Q: What does HSE06 ΔSCF on r2SCAN+rVV10 geometries give for a surface Si atom (bonded to 3 Si, and to C of the adsorbate; 0.1 Å below the adsorbate-free surface's top heavy atom) beside reacted CF2 (turned into CHF2 (with H from the slab, on Si)) on H-covered Si(100)-p(2×1) with all dimers doubly occupied (one H per dimer Si) (θ = 0.85 nm⁻²) (remark: other products may be lower)?
A: The Si 2p3/2 BE (vs. E<sub>vac</sub> of the adsorbate-free surface, one-point calibration to experiment) is 104.28 eV and the Si 2p3/2 relative binding energy (substrate line set to zero) is 0.36 eV.